With optB86b-vdW, we obtain for a bilayer of GaSe-type GaInS2 (S-In-Ga-S from the bottom) on HfSe2 sliding from AbC AccA to AbC BaaB stacking (sites lettered from the bottom, anions in capitals, strained to a common lattice) (remark: not checked against measurements; sensitive to the choice of valence shells) an interlayer binding energy (in AbC AccA stacking) of 20.71 meV/Å², a sliding barrier (out of AbC AccA stacking) of 20.84 meV per unit cell, a sliding barrier per area (out of AbC AccA stacking) of 1.733 meV/Å², a sliding barrier (out of AbC BaaB stacking) of 8.09 meV per unit cell and a peak interlayer shear stress (out of AbC AccA stacking) of 355 MPa.
Calculations on a pair made of a substitutional titanium impurity at the silicon site and a substitutional fluorine impurity at the carbon site in 4H-SiC (4H polytype, charge -1, on the C site with 4 Si at 1.89 Å and the Si site with 4 C at 1.89 to 1.90 Å) with r2SCAN meta-GGA (remark: such values missed their lab check; the frozen core may make Si's shifts 10 to 20% too large) yield an initial-state Si 2p binding-energy shift from the perfect crystal (one atom 2.3 Å from the defect's centre) of -0.90 eV, an initial-state Si 2p binding-energy shift from the perfect crystal (one atom 2.4 Å from the defect's centre) of -1.01 eV, an initial-state Si 2p binding-energy shift from the perfect crystal (one atom 2.5 Å from the defect's centre) of 0.35 eV, an initial-state Si 2p binding-energy shift from the perfect crystal (one atom 3.0 Å from the defect's centre) of -0.32 eV, an initial-state Si 2p binding-energy shift from the perfect crystal (one atom 3.3 Å from the defect's centre) of -0.52 eV and an initial-state Si 2p binding-energy shift from the perfect crystal (one atom 3.4 Å from the defect's centre, the lower in value of 2 sorts there) of -0.53 eV.
Calculations on acetylacetone (enol) adsorbed on GaN(0001), with H on three in four of the top Ga atoms (coverage 0.95 per nm², intact) with HSE06-D3//r²SCAN+rVV10 (remark: not checked against measurements; the slab has an unscreened polarization field; at best metastable, as a reacted form is lower in r2SCAN+rVV10; a bond of the surface opens) yield an adsorption energy (negative if bound) of -1.77 eV.
With DD-PBE0 on HSE06 geometries, we obtain for a pair made of a hydrogen interstitial and a substitutional niobium impurity at the hafnium site in monoclinic HfO₂ (P2₁/c) (charge +1, spin 1/2, about C1 symmetry, nucleus: Nb with 7 O at 2.05 to 2.20 Å and 1 H at 2.33 Å, part of the defect and with the most spin) (remark: not checked against measurements) a quadrupole coupling eQVzz/h of ⁹³Nb of -82.0 MHz.